{"compound": "O vacancy near the interface of SiO2 on 4H-SiC, polar (0001)/(000-1) faces", "system": "2.6 Å into the amorphous SiO2 from interface 1, the Si face, (0001), of 4H-SiC against SiO2", "method": "HISS", "remark": "one site in one model; a metastable level in HSE06; the carrier is trapped on other atoms nearby; the same calculation in HSE06 missed its lab check", "thermodynamic transition level ε(+2/+1) relative to the 4H-SiC valence band maximum [eV]": 1.38, "thermodynamic transition level ε(+1/0) relative to the 4H-SiC valence band maximum [eV]": 0.56}